| Compound | Space group | System | Theory | Calculated direct gap E_g,dir [eV] |
|---|---|---|---|---|
| wurtzite Si₀.₅Ge₀.₅ | No. 186 | +1% [11̄00] uniaxial strain | HSE06@PBE | 0.862 |
| BiSbS3 | Cm | - | HSEsol | 0.744 |